DFT results

When hexagonal IrNi5 in P-62m (at a pressure of 4 GPa) is calculated with AM05, the density of states within about 0.2 eV of the Fermi level is 1.598 states/eV per atom, the spin polarisation near the Fermi level is -52.06 % and the largest spin moment on one atom is 0.691 μB. When monoclinic IrPd5 in C2/m is calculated with DFT (r2SCAN), the density of states within about 0.2 eV of the Fermi level is 1.635 states/eV per atom. When hexagonal Ta2N in P-31m (+1.2% strain applied along the [1-100] axis) is calculated with DFT (PBEsol), the density of states within about 0.2 eV of the Fermi level is 0.353 states/eV per atom, the energy relative to the unstrained cell is 2.050 meV/atom and the uniaxial stress, positive in tension is 4.343 GPa. When hexagonal CrSn2 in P6_222 (-0.75% equibiaxial strain in (0001)) is calculated with DFT (PBEsol), the density of states within about 0.2 eV of the Fermi level is 0.735 states/eV per atom, the spin polarisation near the Fermi level is 18.06 %, the largest spin moment on one atom is 2.456 μB, the energy relative to the unstrained cell is 1.463 meV/atom and the mean in-plane stress, positive in tension is -1.250 GPa.